First-principles data

Crystal, Space group, System, Theory, Formation energy from the elements [eV per atom]
YAu2InSe5, P-1, -, r2SCAN+rVV10, -0.80
Sn2MgSb2, "P-3m1, trigonal", no spin, r2SCAN+rVV10, -0.08
Mn3Co, P42/mnm, -, r²SCAN, -0.15
LaF, P-3m1, no spin, r²SCAN, -2.68
Ru2VB, "Cmcm, orthorhombic", -, r²SCAN, -0.37
W2TaGe, "C2/m, monoclinic", -, r²SCAN, -0.08
FeTiSi, "Pnma, orthorhombic", -, r²SCAN, -0.65
BiCdLi, "F-43m, cubic", -, r2SCAN+rVV10, -0.32
AlSr2SbO5, "Pc, monoclinic", -, r²SCAN, -2.75
AlSrSbO4, "P4/nmm, tetragonal", -, r²SCAN, -2.53
MnBa2F7, "P21/c, monoclinic", -, r2SCAN+U, -3.62
orthorhombic yttrium nickelate, -, -, r²SCAN, -2.52